DFT results

HfO₂:Ce (Pca2₁, Ce on 12.5% of cation sites), (001)-oriented film at +2% epitaxial strain, biaxial, one Hf₂₈Ce₄O₆₄ special quasirandom structure, uniform switching in which polar layers become spacers and vice versa | HSE06 on r²SCAN+rVV10 geometries | calculated band gap (at the transition state): 3.90 eV